## HgSnS2 [P4/mmm]
DFT-LDA results
density of electronic states g(E) within roughly 0.2 eV on either side of the Fermi level: 0.228 states/eV per atom
Fermi-surface average of vF: 8.303 10⁵ m/s

## CdBi2 [I4122]
GGA-PBEsol results
remark: doubtful
density of electronic states g(E) within roughly 0.2 eV on either side of the Fermi level: 0.124 states/eV per atom

## SnAs₂S₂Te₂ [I-4m2], at the lattice parameters of SnSb₂S₂Te₂
GGA-PBE results
remark: doubtful
density of electronic states g(E) within roughly 0.2 eV on either side of the Fermi level: 0.628 states/eV per atom

## ordered PbGe₀.₅Sn₀.₅ [P3m1], at a pressure of 1 GPa
GGA-PBE results
density of electronic states g(E) within roughly 0.2 eV on either side of the Fermi level: 0.398 states/eV per atom